r2SCAN+rVV10 gives a slab model of the antipolar orthorhombic Pbca Hf0.5Zr0.5O2 (210) surface (free-standing, 8 cation layers) (indexed with a = 10.0 Å, b = 5.2 Å, c = 5.1 Å, alternating Hf/Zr layers, coverage of 6 H2O per 73 Å² surface cell on each side) (remark: not checked against measurements; sensitive to the arrangement of H) an effective coordination number in cation layer 1, counted from the surface with the higher vacuum level of 6.8, an effective coordination number in cation layer 2, counted from the surface with the higher vacuum level of 6.8, an effective coordination number in cation layer 3, counted from the surface with the higher vacuum level of 6.8, an effective coordination number in cation layer 4, counted from the surface with the higher vacuum level of 6.9, an effective coordination number in cation layer 5, counted from the surface with the higher vacuum level of 6.9 and an effective coordination number in cation layer 6, counted from the surface with the higher vacuum level of 6.8.
r2SCAN+rVV10 predicts that an isolated slab with 8 metal-atom layers built from bulk P42/nmc HfO2 in the (112) orientation (indexed with a = 3.6 Å, b = 3.6 Å, c = 5.2 Å, coverage of 1 NH3 per 36 Å² on each surface) (remark: not checked against measurements; it may have no barrier to the lower form; sensitive to the arrangement of H; only metastable) has an effective coordination number in cation layer 1, counted from the surface with the higher vacuum level of 5.7, an effective coordination number in cation layer 2, counted from the surface with the higher vacuum level of 6.1, an effective coordination number in cation layer 3, counted from the surface with the higher vacuum level of 7.1, an effective coordination number in cation layer 4, counted from the surface with the higher vacuum level of 6.2, an effective coordination number in cation layer 5, counted from the surface with the higher vacuum level of 6.4 and an effective coordination number in cation layer 6, counted from the surface with the higher vacuum level of 6.7.